H3O⁺-assisted cleavage of the Si–N bond of Si(OH)3-N(SiH3)2 (a Si3N4 model cluster) by H3PO4 in water, associative route in 1 M pre-associated etchant with 3 extra explicit solvent waters; r2SCAN-D4/SMD//B3LYP-D4 (remark: this method missed its lab check); free energy of the pre-reaction complex with respect to the isolated reactants at 25 °C 8.6 kJ/mol; free energy of the Si–O bond-forming transition state TS1 relative to the isolated reactants at 25 °C 52.1 kJ/mol; Gibbs free energy of the intermediate (adduct) relative to the separated reactants at 25 °C 21.5 kJ/mol; relative free energy of TS2 at 25 °C (Si-N cleavage, separated reactants taken as zero) 28.3 kJ/mol; G(product complex) − G(separated reactants) at 25 °C -25.0 kJ/mol
O-vacancy defect near the interface between Al2O3 and Si(001), 0.2 Å into the amorphous Al2O3 from interface 1, the upper (001) face of Si against Al2O3, total charge 0, reaction: among the atoms of the O vacancy + H2, a step that breaks Si-Si, Al-O, O-Al, O-Al and H-H and forms Si-H, Si-H, Si-H and Al-H; r2SCAN + harmonic transition-state theory (remark: one path at one site in one model; a more direct path may be much lower; only H's modes are counted; no tunnelling; not checked against measurements); hydrogen-to-deuterium isotope effect on the forward reaction rate at 125 °C 2.7; hydrogen-to-deuterium isotope effect on the forward reaction rate at 400 °C 2.3; reverse H/D kinetic isotope effect at 125 °C 2.3; reverse H/D kinetic isotope effect at 400 °C 1.8
SiH2(NEt2)2 adsorbed on Ru(0001), with a full layer of H in fcc hollows, molecular adsorbate, areal density 0.63 nm⁻²; r2SCAN+rVV10 (remark: at best metastable, as a reacted form is lower in r2SCAN+rVV10); shortest bond from adsorbate Si to surface Ru 2.39 Å; shortest bond from adsorbate H to surface Ru 1.67 Å; largest adsorption-induced change in Si-H bond length 0.210 Å; largest adsorption-induced change in Si-N bond length 0.054 Å; largest adsorption-induced change in C-N bond length 0.021 Å
the gas-phase dissociative electron attachment e⁻ + AlH(NEtMe) → Al(NEtMe) + H⁻; PBE0-D3(BJ)//ωB97X-D3(BJ) (remark: not checked against measurements); thermochemical threshold E_th(0 K) 1.21 eV
3C-silicon carbide (F-43m, no. 216), substitutional Zn impurity at the Si site (Zn_Si), ground-state configuration in each charge state; hybrid DFT (HSE06) (remark: not checked against measurements); CTL (-1/-2) referenced to the valence band edge, cell volume changed hydrostatically by -1.5% 1.352 eV; CTL (-1/-2) referenced to the valence band edge, cell volume changed hydrostatically by +1.5% 1.336 eV; ε(-1/-2) − E_VBM at -2% (001) biaxial strain, lowest-energy orientation 1.311 eV; ε(-1/-2) − E_VBM at +2% (001) biaxial strain, lowest-energy orientation 1.201 eV; defect level E(-1/-2) − E_v in the most stable orientation, uniaxially stressed along [110] to -1% strain 1.307 eV; defect level E(-1/-2) − E_v in the most stable orientation, uniaxially stressed along [110] to +1% strain 1.319 eV
anosovite-type tantalum(V) nitride, substitutional Mg impurity at the Ta site (Mg_Ta), 8f position, CN = 6 (N), average neighbour distance 2.09 Å; DD-RSH-CAM; zero-phonon line for hole capture in charge state 0 1.18 eV; Franck–Condon shift for hole capture at charge 0 0.86 eV; mean phonon energy E_ph for capture of a hole by the 0 charge state 98 meV; classical nonradiative hole-trapping barrier (defect charge 0 before capture) 0.03 eV
freestanding (100)-oriented antipolar Pbca Hf0.5Zr0.5O2 thin film with a thickness of 6 cation layers, -1.5% equibiaxial strain, adsorbate-free, plane-by-plane Hf/Zr alternation, hkl relative to a 10.0 × 5.2 × 5.1 Å cell; HSE06 on r2SCAN+rVV10 geometries (remark: not checked against measurements); E_surf (mean of both faces, relative to the equally strained crystal) 1.92 J m-2; excess energy over the strain-free bulk monoclinic polymorph (P21/c) 588.4 meV per cation; energy of the corresponding bulk at the same strain with respect to unstrained monoclinic (P21/c) bulk 74.5 meV per cation; magnitude of the vacuum-level offset between the two faces 0.32 eV
reaction cyclo[CCCHCHCH]* → CCHCHCHC* on Si-terminated C49-TiSi2(021) (axes a < c < b); r2SCAN+rVV10//rev-vdW-DF2 (remark: the same calculation in rev-vdW-DF2 missed its lab check; a much lower path may exist); forward barrier E_a,fwd, referenced to the adsorbed reactant 1.60 eV
O vacancy with added NH near the a-Al2O3/a-InGaZnO4 interface, within non-crystalline InGaZnO4, 0.2 Å from interface no. 1; hybrid DFT (HSE06) (remark: one site in one model; not checked against measurements); E_B vs. free NH radical, positive if bound, constant charge +1 3.27 eV; E_B vs. free NH radical, positive if bound, constant charge 0 4.41 eV
pair of neutral Fe and Cd atoms in vacuum, for the lowest state found, signed by the polarity of the cadmium end; scalar-relativistic r2SCAN; dipole moment at R = 0.7 Å -0.11 D; dipole moment at R = 0.8 Å -0.12 D; dipole moment at R = 0.9 Å 0.27 D; dipole moment at R = 1 Å 0.40 D; dipole moment at R = 1.1 Å 0.09 D; dipole moment at R = 1.2 Å -0.54 D
loss of NH2⁺ from gaseous SnCl2(NH2)2⁺ to leave neutral SnCl2(NH2); ωB97M-V//ωB97X-D3(BJ) (remark: not checked against measurements); D(0 K) 4.86 eV
amorphous TiO2 film surface with an areal OH density of 4.1/nm², reaction O-H* + HfCl4 → O-HfCl3* + HCl at a full inhibitor layer of acetylacetone (enol) (bound by Hacac + OH* → C5H7O2* + H2O; 2.0 per nm²), less one molecule per cell,, lateral cell area: 1.46 nm²; HSE06-D3(BJ)//r2SCAN+rVV10 (remark: not checked against measurements; one patch of a glass that a learned potential made); apparent activation energy relative to the separated reactants -1.11 eV; E_a from the adsorbed state 0.85 eV; transition-state destabilization by the inhibitor (positive if raised), inhibited minus uninhibited surface at their respective best sites 0.56 eV; energy of the adsorbed products relative to the separated reactants -1.70 eV; E(separated products) − E(separated reactants) -1.28 eV
tetragonal LaPd2Si2 (I4/mmm, no. 139), structure optimized with r2SCAN; HSE06 + Boltzmann transport with a constant relaxation time (remark: the same calculation in r2SCAN missed its lab check on Hall coefficients for a constant mean free path); low-field Hall coefficient R_0 for H ∥ a at T = 295 K 1.32 ×10⁻¹⁰ m³/C; 295 K low-field ordinary Hall coefficient (B along c, electrons negative, holes positive) -1.88 ×10⁻¹⁰ m³/C; ordinary Hall coefficient R_0 in the weak-field limit at 295 K, averaged over directions (negative for electron-like carriers) 0.253 ×10⁻¹⁰ m³/C
amorphous In-Ga oxide (In:Ga = 1:2), Ga atom (bonded to 5 O; 3.79 Å from the defect) at interstitial H (charge -1; as H on metal; nearest metals Ga at 1.5 Å, In at 3.0 Å, In at 3.0 Å, Ga at 3.1 Å and Ga at 3.2 Å); LAK on r2SCAN geometries (remark: such values missed their lab check; a learned potential made the glass; usually not the lowest form at this charge; the sign means little, as η is near 1); NQCC C_Q for Ga-71 15.5 MHz
F on O's site in amorphous In-Ga-Zn oxide (In:Ga:Zn = 2:1:1), at an O site originally bonded to Ga at 1.83 Å, Ga at 1.88 Å, In at 2.12 Å, Fermi level at the conduction band minimum, against ½F2 and ½O2; HSE06 (relaxed in HSE06) (remark: a learned potential made the glass; not checked against measurements; one site in one model); charged-state formation energy (q = +1) -0.36 eV; charged-state formation energy (q = -1) 1.26 eV
one Mo adatom on freestanding perfect 1H-WSe2 monolayer with the in-plane lattice expanded by 6% biaxially; r2SCAN+rVV10 (remark: not checked against measurements; may not be converged); out-of-plane migration barrier through the layer, starting at the deepest site 3.23 eV